{"formula": "a-TiO2 slab with 4.1 surface OH per nm²", "case": "reaction [C2H5O]* + MoO2Cl2 → Cl* + [C2H5O]MoO2Cl at a full inhibitor layer of ethanol (bound by EtOH + OH* → C2H5O* + H2O; 4.1 per nm²), less one molecule per cell,, 1.46 nm² cell", "xc": "HSE06-D3(BJ)//r2SCAN+rVV10", "remark": "not checked against measurements; in the adsorbed product the ligand only bridges to the surface; one patch of a glass that a learned potential made", "energy of the adsorbed products relative to the separated reactants [eV]": -1.55}
{"formula": "CoH* + H* → Co* + H2* on Co(0001)", "xc": "r2SCAN+rVV10//rev-vdW-DF2", "remark": "this method puts whole depositions too far uphill", "energy change of the surface reaction, each species adsorbed on its own [eV]": 0.60}
{"formula": "step Ta(CH3)2* + H* → Ta(CH3)* + CH4* on TaSi2(10-12) with Si termination", "xc": "rev-vdW-DF2", "remark": "this method puts whole depositions too far uphill", "energy change of the surface reaction, each species adsorbed on its own [eV]": -0.29}
{"formula": "*SiI2 → *SiI + *I on the Ni/Si-terminated NiSi(111) facet", "xc": "optB88-vdW//rev-vdW-DF2", "remark": "not checked against measurements; the surface itself rearranges; a bond is so stretched that an adsorbate may be little more than its pieces", "energy change of the surface reaction, each species adsorbed on its own [eV]": -0.82}
{"formula": "α-quartz SiO2(0001) with 9.7 geminal silanols per nm²", "case": "etch step (*O)2SiF2 + COF2(g) → (*O)SiF3 + *OCOF (COF2 breaking the Si-O back bond), 1.44 nm² cell", "xc": "r2SCAN+rVV10", "remark": "not checked against measurements; other bonds change too", "reaction energy ΔE at the best site identified (product minus isolated reactants) [eV]": 0.17}
{"formula": "Si0.5Ge0.5(100)-(2×1) with one H per dimer atom", "case": "etch step (*Si)2(*SiH)GeH + HCl(g) → (*Si)(*SiH)GeHCl + *SiH (HCl breaking the Ge-Si back bond), at a site where one Ge atom starts bonded to H at 1.54, Si at 2.40, Si at 2.41, Si at 2.44 Å, 1.22 nm² cell", "xc": "HSE06-D3(BJ)//r2SCAN+rVV10", "remark": "not checked against measurements; one random arrangement of the alloy; other bonds change too", "reaction energy from the separated reactants to the product [eV]": 1.59}
{"formula": "Al(CH3)2BrCl(a) → Al(CH3)BrCl(a) + CH3(a) at the Al-terminated Al3Ta(110) surface", "xc": "RPBE//rev-vdW-DF2", "remark": "this method puts whole depositions too far uphill", "energy change of the surface reaction, each species adsorbed on its own [eV]": -0.28}
{"formula": "(10-14) MgCl2 surface", "case": "ligand transfer Cl* + H(Me2amd) → Me2amd* + HCl (Me2amd = N,N'-dimethylacetamidinate), which hands Me2amd to a top Mg atom (originally bonded to 5 Cl), 1.56 nm² cell", "xc": "ωB97M-V//r2SCAN+rVV10", "remark": "not checked against measurements; the product has a lower form", "ΔE (separated reactants → separated products) [eV]": 0.96, "E_des of the gaseous product [eV]": 0.63}
{"formula": "scission of CH2CCHC(CH2)O* into CH2CCHCCH2* and O* on the (011) face of PtSi terminated by Si (axes b < a < c)", "xc": "r2SCAN+rVV10//rev-vdW-DF2", "remark": "not checked against measurements; the surface itself rearranges", "energy change of the surface reaction, each species adsorbed on its own [eV]": 0.40}
{"formula": "the reaction CH3CH* → CH2CH* + H* on Si-terminated IrSi(011) (axes b < a < c)", "xc": "rev-vdW-DF2", "remark": "not checked against measurements", "energy change of the surface reaction, each species adsorbed on its own [eV]": 0.11}
{"formula": "the reaction cyclo[CH(SiH2)CHCHCHCH]* → cyclo[CH(SiH)CHCHCHCH]* + H* on Si-terminated CoSi2(111)", "xc": "optB88-vdW//rev-vdW-DF2", "remark": "not checked against measurements", "energy change of the surface reaction, each species adsorbed on its own [eV]": -0.46}
{"formula": "hydrogenated amorphous SiC with 42 atomic percent hydrogen (simulated as Si40C44H60)", "case": "reaction Si-Si + H2 → Si-H + H-Si of one molecule with one Si-Si bond, at one 2.41 Å bond picked as typical, with the attacked Si bonded to 3 C and 1 Si, and the leaving Si to 3 C and 1 Si at angles of 100°, 104° and 118° to the bond", "xc": "r2SCAN on r2SCAN+rVV10 geometries", "remark": "the same calculation in r2SCAN+rVV10 missed its lab check on reaction energies; the glass is a bond-switching model", "E(product) − E(empty glass) − E(free molecule) [eV]": 0.33}